Y₅Ir₂Ga (space group Fmmm), substitutional zinc on the gallium site (Zn_{Ga}), substitution level 1/4
functional: DFT-r2SCAN
density of states within about 0.4 eV of the Fermi energy: 0.864 states/eV per atom

La₄IrPdTe₂ (space group P2/m), neutral interstitial carbon (Cᵢ), 32 atoms per supercell
functional: DFT-HSE06
density of states within about 0.4 eV of the Fermi energy: 0.457 states/eV per atom

MnFe₁₄Ga (space group Cmmm), neutral iron-site vacancy (V_{Fe}) (site 6 of 6), 32 atoms per supercell
functional: mBEEF
density of states within about 0.4 eV of the Fermi energy: 0.853 states/eV per atom
DOS spin polarization near EF: -55.16 %
net magnetic moment of the simulation cell (spin only): 77.51 Bohr magnetons
maximum local spin moment: 3.486 Bohr magnetons

Mo₃RuCN (space group C2)
functional: MVS
density of states within about 0.4 eV of the Fermi energy: 0.647 states/eV per atom